First-principles data

Be4Mg2SeTe5 (space group Cm), at 3 GPa / LAK / calculated VBM–CBM gap 2.7 eV
CaAs (space group #189), -0.5% uniaxial strain along [0001] / mBEEF / calculated VBM–CBM gap 0.3 eV
W$_{3}$Se$_{3}$S$_{2}$Te (space group #8), +6.75% shear strain between [100] and [010] / rev-vdW-DF2 / calculated VBM–CBM gap 0.8 eV
TaAsSe (space group #129), on the lattice of UAsSe / WC / calculated VBM–CBM gap 0.0 eV
Ti4IrRh3As4 (space group P-43m) / vdW-DF-cx / calculated VBM–CBM gap 0.9 eV
manganese diphosphide (MnP$_{2}$) (space group #191) / optB88-vdW (remark: not the ground state) / calculated VBM–CBM gap 0.0 eV
B1 zinc monoxide, -0.75% uniaxial strain along [001] / HSE06 / calculated VBM–CBM gap 2.7 eV; vs lab value: unstrained ZnO (P63mc): band gap 3.35 eV (300 K)
Tilden's reagent (NOCl) (space group #62) / r²SCANh / calculated VBM–CBM gap 2.5 eV